Na2LiAg2F5 (No. 44) by DFT-PBE -> formation energy -2.01 eV per atom
WPtTe4 (No. 11) by DFT-r2SCAN (remark: doubtful: it includes the strain energy of another functional's geometry) -> formation energy -0.20 eV per atom